Simulation summary

## O4 Pt1 Sn1 (space group P2/m)
r²SCAN results
bulk modulus B: 210 GPa

## CaIn2Sb (space group P4/mmm), on the lattice of CaIn2Bi
r²SCAN results
bulk modulus B: 32 GPa

## Br6 K2 Ta1 (space group Fm-3m)
PET-MAD-S 1.6 (machine-learned potential) results
bulk modulus B: 15 GPa

## Co1 Mo1 (space group Pm-3m)
EAM (force field) results
remark: not the ground state
bulk modulus B: 186 GPa

## Ba1 S3 Si1 (space group C2/m)
GGA-PBEsol results
bulk modulus B: 35 GPa

## Ba1 O6 Sr1 Zr2 (space group Pmm2)
rigid-ion Morse (force field) results
remark: doubtful
bulk modulus B: 181 GPa

## Ca5PdAu4 (space group P4/mmm)
GGA-PBEsol results
bulk modulus B: 57 GPa

## Sr2TiIrO6 (space group C2/m), on the lattice of Sr2HfIrO6
MACE-MPA-0 (machine-learned potential) results
bulk modulus B: 131 GPa